Simulation summary

PBEsol gives ordered Mg₀.₆Zn₀.₄S in No. 71 (remark: doubtful) a hole conductivity effective mass (directional harmonic mean) of 0.528 m₀.
r2SCAN+SOC gives HfTa in Cmmm an average volume per atom of 19.8 Å3/atom.
PBE predicts that Nb3Mo3PtAl in R3 (-2% uniaxial strain along [0001]) has a density of electronic states g(E) within roughly 0.2 eV on either side of the Fermi level of 1.166 states/eV per atom, a ΔE vs. the undeformed cell of 3.997 meV atom⁻¹ and a uniaxial tensile stress (negative in compression) of -4.050 GPa.
PBEsol predicts that FeNbS₂Se₂ in No. 187 has a density of electronic states g(E) within roughly 0.2 eV on either side of the Fermi level of 0.700 states/eV per atom, a spin polarisation of the electronic states near the Fermi level of -9.04 % and a max. atomic spin moment ms of 1.721 μ_B.